[GGA-PBEsol] ordered BeSe0.25S0.75 (P-43m, No. 215): wavenumber of the lowest-lying optical phonon at the Brillouin zone centre (negative if imaginary) = 176.5 1/cm, mean electronic dielectric constant ε_∞ = 5.589, static refractive index n(0) averaged over directions = 2.364, birefringence Δn (n_e − n_o) = 0.000
[AM05] Ge3As4 (P31c, No. 159): calculated energy gap = 0.00 eV
[GGA-PBE] Cu2Nb2O7 (C2, No. 5): magnetic moment = 0.00 μB/atom
[GGA-PBEsol] GaBAs2 (P-4m2, No. 115) (remark: without LO-TO splitting): highest optical phonon frequency at Γ = 607 1/cm
[EAM (force field)] W5Ta (Cmmm, No. 65): compression modulus = 287 GPa
[DFT-LDA] HfPtSe4 (P2/m, No. 10): mean atomic volume = 21.8 Å^3/atom
[HSE] SnSe2 (stannic selenide), 2D slab: E_vac − E_VBM = 6.59 eV
[DFT-LDA] CrTi2VC4 (C2/m, No. 12), under biaxial strain of +1.6% in the (100) plane, other dimensions fixed: mean density of states in a window of roughly ±0.2 eV centred on E_F = 0.511 states/eV per atom